Simulation summary

- diffusion of the interstitial O along the Σ3 (112)[1-10] symmetric tilt grain boundary in CsCl-type RhAl: RPBE (remark: not checked against measurements) ΔE<sub>m</sub> ([1-10]) 1.28 eV, ΔE<sub>m</sub> ([11-1]) 1.68 eV, lowest-direction migration energy relative to bulk 0.90 eV, migration barrier in the easiest direction minus the bulk's, plus the segregation energy -0.66 eV
- gallium(III) nitride, Sc–vacancy pair moving on the Ga sublattice, path: the lowest for long-range travel within one plane, charge -3: PBEsol (remark: not checked against measurements) diffusion barrier 2.10 eV
- single Lu vacancy at the Lu-terminated LuSi(010) surface (CrB type), most stable termination, unreconstructed: r²SCAN (remark: this method missed its lab check on pure metals' adatoms; uses lower magnetic states in which it wasn't relaxed; this ideal face wouldn't be stable in equilibrium) migration energy E<sub>m</sub> for motion along [001] 2.82 eV, Q<sub>∥</sub> (E<sub>f</sub> + E<sub>m</sub>) for diffusion parallel to [001], stoichiometric crystal at 300 °C 3.27 eV, barrier height for migration crosswise to [001] 2.99 eV, total activation energy of diffusion (E<sub>form</sub> + E<sub>mig</sub>), direction perpendicular to [001], stoichiometric crystal at 300 °C 3.44 eV
- wolfram (space group Im-3m), Mo diffusing by the vacancy mechanism, substituting for W, as a complex with a vacant W site: PBEsol on r²SCAN geometries (remark: not checked against measurements) barrier to long-range 3D migration 1.74 eV, maximum saddle-point energy of the dopant-moving jumps, with the lowest dopant–vacancy pair as zero 1.56 eV, solute–vacancy binding energy (positive = attractive) 0.02 eV
- diffusion of the Si vacancy along the coincidence interface of Si-terminated NiSi2(111) with Ti-terminated TiN(111), commensurate 7:12 interface supercell, rotated 10.9°, TiN strained -2.8%/-2.8%: PBEsol (remark: the same calculation in r2SCAN missed its lab check; an idealized interface) ΔE<sub>m</sub> ([-101]) 1.36 eV, ΔE<sub>m</sub> ([1-21]) 1.36 eV, lowest-direction migration energy relative to bulk 0.11 eV, migration barrier in the easiest direction minus the bulk's, plus the segregation energy 0.15 eV
- Nb<sub>4</sub>N<sub>3</sub> (space group I4/mmm), Al diffusing by the vacancy mechanism, substituting for Nb, as a complex with a vacant Nb site: RPBE on r²SCAN geometries (remark: not checked against measurements; activation energies built on it missed their lab check) barrier to migration parallel to the (001) plane 3.29 eV, upper limit on the migration energy for diffusion in all three dimensions 3.91 eV, maximum saddle-point energy of the dopant-moving jumps, with the lowest dopant–vacancy pair as zero 1.63 eV
- V_Ni on NiSi(011) (MnP prototype, Si termination), most stable termination, unreconstructed: RPBE (remark: the same calculation in r2SCAN missed its lab check on pure metals' adatoms; a lower path may exist) migration energy E<sub>m</sub> for motion along [100] 1.06 eV, Q<sub>∥</sub> (E<sub>f</sub> + E<sub>m</sub>) for diffusion parallel to [100], stoichiometric crystal at 300 °C 1.78 eV
- copper (space group Fm-3m), vacancy (Va<sub>Cu</sub>): PBEsol (remark: the same calculation in r2SCAN missed its lab check on diffusion in compounds, but not in pure metals) diffusion barrier 0.82 eV, activation energy for diffusion, including defect formation and migration 2.07 eV
- boron nitride (space group F-43m), As–vacancy pair moving on the N sublattice, path: the lowest for long-range travel, charge +1: r²SCAN (remark: not checked against measurements) diffusion barrier 7.20 eV, pressure derivative of the migration barrier, dE_m/dP 3.9 Å^3, biaxial strain sensitivity of the activation energy for migration, (001) plane, tension positive, signed minimum over orientations -391 meV/%, strain derivative of the migration barrier for biaxial strain in the (001) plane (tensile positive), maximum over orientations 237 meV/%, minimum strain derivative of the migration barrier over orientations, uniaxial stress along [110] (tensile strain positive) -255 meV/%, (∂E<sub>m</sub>/∂ε)_max over orientations, uniaxial stress along [110], tension positive 148 meV/%
- zirconium trialuminide (space group I4/mmm), Al_Zr-V_Zr pair, D0_23 structure: r²SCAN (remark: this method missed its lab check on diffusion in compounds; a lower path may exist) migration barrier in the basal plane 3.47 eV, sum of defect formation energy and basal-plane migration barrier, stoichiometric crystal at 300 °C 7.10 eV, migration barrier along c 5.09 eV, defect formation energy plus migration barrier along the c axis, stoichiometric crystal at 300 °C 8.72 eV
- Ru<sub>2</sub>Al<sub>3</sub> (space group I4/mmm), vacant Ru site (Va<sub>Ru</sub>): RPBE (remark: the same calculation in r2SCAN missed its lab check on diffusion in compounds; a lower path may exist; uses lower magnetic states in which it wasn't relaxed) migration barrier along c 6.02 eV, defect formation energy plus migration barrier along the c axis, stoichiometric crystal at 300 °C 7.89 eV
- 3C-carborundum, interstitial Ag diffusion, path: the lowest for long-range travel, charge +1: PBEsol (remark: not checked against measurements) diffusion barrier 0.99 eV